crystal, system, functional, remark, result
aqueous half-reaction [IrCl5(H2O)]⁻ + e⁻ ⇌ [IrCl5(H2O)]²⁻, -, r2SCAN-D4/SMD//B3LYP-D4 with 12 explicit outer waters, the method's mean absolute error on like measurements is 0.30 V, standard-state reduction potential referenced to SHE 0.80 V
NiAl(110)/WC-type TaN(0001) CSL heterointerface (Ta-terminated TaN) with interstitial C, "area per solute 1.51 nm², supercell with 13:20 surface cells, rotation angle 16.1°, in-plane strains in TaN of 1.5% and -0.6%", RPBE, "the same calculation in r2SCAN missed its lab check; an idealized interface, with no sites tried inside the TaN; a lower, rearranged form isn't counted; the conductor would break within itself first", "ΔW_sep per solute atom (Rice-Wang), solute on the TaN fracture surface, negative for embrittlement -0.52 eV"
"TiO2(101) (anatase, clean surface)", "ordered monolayer of the phosphonic acid C12H11O3P (R-PO(OH)2 → RPO3H* + H*, R = biphenyl-4-yl, H* on a surface anion), 3.45 molecules/nm², 2 per cell", rev-vdW-DF2, this kind of calculation missed its lab check; such changes were mostly too negative, "vacuum level shift ΔE_vac on coating, excluding band bending -1.62 eV"
H-terminated Si0.5Ge0.5(100)-(2×1) (one H per dimer atom), "band of the skeletal bend at Mo bonded to Cl, two O and Si (mixed with the Mo-Cl stretch of Cl bonded to Mo; one mode per cell) at the reacting site after the step Si-H* + MoO2Cl2 → Si-MoO2Cl* + HCl, 1.2 nm² per periodic cell", r2SCAN+rVV10, "not checked against measurements; this method's intensities are noisy on Si and Ge, and weak ones by twofold or more; one random arrangement of the alloy; the product may have lower forms", IR intensity per cell with the field normal to the surface 0.1 km/mol
reaction Mo((CH3)3CN)2(HN(CH3)2)(N(CH3)2)N* → Mo((CH3)3CN)2(N(CH3)2)N* + HN(CH3)2* on Mo/N-terminated β-Mo2N(001), -, optB88-vdW//rev-vdW-DF2, this method puts whole depositions too far uphill; the program warned about an electronic state, reaction energy at infinite separation of the adsorbed species -1.47 eV
gas-phase ion-pair dissociation e⁻ + ZrBr4 → ZrBr3⁺ + Br⁻ + e⁻, -, ωB97M-V//ωB97X-D3(BJ), not checked against measurements, 0 K thermochemical threshold energy 8.58 eV
sapphire (alumina), "carbon atom occupying an aluminum lattice site (C(Al)), charge +3, spin 1, about C1 symmetry, nucleus: Al with 6 O at 1.83 to 1.99 Å, 1.88 Å from the atom with the most spin", HSE06 hybrid DFT, the isotropic part lacks core polarization, aluminum-27 A-tensor principal value closest to zero -11.5 MHz; ²⁷Al principal hyperfine constant Aii (middle in magnitude) -13.2 MHz; principal ²⁷Al hyperfine coupling of largest magnitude -13.5 MHz
B at the coincidence interface of Cu(111) with bcc Ta(110), "one solute atom per 0.78 nm², matched at 14:10 surface cells, rotated by 10.2°, Ta strained by 3.1% and -2.7%", DFT (PBEsol), "the same calculation in r2SCAN missed its lab check; an idealized interface, with no sites tried inside the Ta; the conductor would break within itself first", "Rice-Wang change in work of separation per solute atom, solute on the Ta fracture surface (negative if embrittling) 0.13 eV"